Simulation summary

tetragonal Mo$_2$RuAg in P4mm
functional: optB88-vdW
remark: doubtful: it includes the strain energy of another functional's geometry
formation energy: 0.39 eV atom⁻¹